Calculated properties

| Formula | Space group | Case | Method | Remark | Result |
|---|---|---|---|---|---|
| tetragonal Pb$_{2}$LaNaO$_{6}$ | P4/mmm | - | WC | doubtful | D(E) averaged from about 0.2 eV below to about 0.2 eV above E$_{F}$ 0.054 states/eV per atom |
| triclinic H$_{2}$ZnSO$_{5}$ | P$\bar{1}$ | -3.6% biaxial strain in (100), no Poisson relaxation | DFT-PBEsol | - | average electron effective mass 0.49 m_0 |
| hexagonal MoVS$_{2}$Te$_{2}$ | P$\bar{6}$m2 | - | DFT (LDA) | - | formation energy per atom -0.63 eV per atom |
| orthorhombic As$_{3}$N$_{5}$ | Imm2 | +2.4% isotropic strain within the (100) plane | DFT-PBEsol | - | hole effective mass (harmonic mean over directions) 1.407 m_0; strain-induced change in total energy 5.167 meV per atom; average in-plane normal stress (+ tensile, − compressive) 3.082 GPa |
| rhombohedral ordered Ta$_{0.5}$Nb$_{0.5}$Si | R$\bar{3}$m | 5 GPa | DFT-PBEsol | - | D(E) averaged from about 0.2 eV below to about 0.2 eV above E$_{F}$ 0.624 states/eV per atom |
| rhombohedral Au$_{4}$MgS$_{6}$ | R$\bar{3}$m | - | PET-MAD-S 1.6 (machine-learned potential) | without LO-TO splitting | top zone-centre optical mode 339 1/cm |
| TaTiN2 | P-6m2 | - | vdW-DF-cx | - | mean atomic volume 10.2 Å3/atom |
| orthorhombic MnCd$_{2}$S$_{3}$ | Imm2 | [010] axis strained uniaxially by +1.5% | CHGNet 0.3.0+D3(BJ) (machine-learned potential) | - | mean atomic volume 23.6 Å3/atom |
| tetragonal ordered Ta$_{0.5}$Nb$_{0.5}$Se$_{4}$ | P422 | -0.75% isotropic strain within the (001) plane | DFT-PBE | - | lattice strain perpendicular to the (001) planes 0.155 % |
| rhombohedral ordered Cd$_{0.2}$Mg$_{0.8}$S | R3m | - | DFT-PBEsol | - | calculated band gap 2.24 eV |
| tetragonal NbHf$_{4}$N$_{5}$ | I4/mmm | +1.5% isotropic strain within the (001) plane | DFT-PBEsol | - | calculated band gap 0.00 eV |
| trigonal ordered Ga$_{0.5}$Al$_{0.5}$P | P3m1 | fixed GaAlAs$_{2}$ cell | DFT-PBE | - | single-crystal elastic constant C33 113.6 GPa; single-crystal elastic constant C44 37.03 GPa; Voigt-Reuss-Hill Poisson ratio ν$_{VRH}$ 0.125; longitudinal sound speed in the polycrystalline material 5.990 km/s; aggregate shear-wave velocity V$_{S}$ 3.920 km/s; elastic-constant Debye temperature T$_{D}$ 444.3 K |